According to r²SCAN, Zn3Pd5 (space group Cmmm) has an electronic density of states near the Fermi level (within about 0.4 eV) of 0.360 states/eV per atom. According to r²SCAN, a substitutional Pd impurity at the Rh site (4-fold site) in YRh6Si4 (space group P-6m2) (on 1 of 18 sublattice sites) has an electronic density of states near the Fermi level (within about 0.4 eV) of 0.345 states/eV per atom. According to LDA, a substitutional In impurity at the Si site in full-Heusler MnFe2Si (on 1 of 8 sublattice sites) has an electronic density of states near the Fermi level (within about 0.4 eV) of 0.943 states/eV per atom, a spin polarization near EF of 67.19 %, a net spin magnetisation per cell of 22.98 μB and a maximum local spin moment of 2.588 μB. According to r²SCAN, a substitutional vanadium impurity at the Ta site in TaWGe (space group P31m) (on 1 of 9 sublattice sites) has an electronic density of states near the Fermi level (within about 0.4 eV) of 0.401 states/eV per atom. According to PBEsol, the neutral La self-interstitial in La2MnPt4Si3 (space group P-4m2) (supercell size: 30 atoms) (remark: not the ground state) has an electronic density of states near the Fermi level (within about 0.4 eV) of 0.523 states/eV per atom, a spin polarization near EF of -9.83 %, a net spin magnetisation per cell of 11.02 μB and a maximum local spin moment of 3.495 μB. At the r²SCAN level, Sn4Se4S (space group Cm) shows an electronic density of states near the Fermi level (within about 0.4 eV) of 0.410 states/eV per atom and a formation energy referenced to the I4/m phases of Sn4S5 and Sn4Se5 of 2.824 meV per atom. At the r²SCAN+rVV10 level, MgTaPd6 (space group P4/mmm) shows an electronic density of states near the Fermi level (within about 0.4 eV) of 0.489 states/eV per atom. According to optPBE-vdW, a substitutional Ir impurity at the Ru site in RuNi3Al4 (space group Cmmm) (on 1 of 4 sublattice sites) has an electronic density of states near the Fermi level (within about 0.4 eV) of 0.467 states/eV per atom. According to optB88-vdW, a substitutional Mo impurity at the Fe site in FeIr3 (space group Pm-3m) (dopant: Mo, 25%) has an electronic density of states near the Fermi level (within about 0.4 eV) of 0.985 states/eV per atom, a spin polarization near EF of 10.98 %, a net spin magnetisation per cell of 9.804 μB and a maximum local spin moment of 2.713 μB. According to r²SCAN-L, V3B3C (space group Cmcm) has an electronic density of states near the Fermi level (within about 0.4 eV) of 0.424 states/eV per atom. According to r²SCAN+SOC, a substitutional Ir impurity at the Pt site (next to 6 Al, 2 Ni and 4 Pt) in Pt3NiAl2 (space group C2/m) (on 1 of 18 sublattice sites) has an electronic density of states near the Fermi level (within about 0.4 eV) of 0.416 states/eV per atom. At the rev-vdW-DF2 level, a substitutional Zr impurity at the Y site in Y2CuO4 (space group Cmce) (on 1 of 8 sublattice sites) shows an electronic density of states near the Fermi level (within about 0.4 eV) of 0.124 states/eV per atom.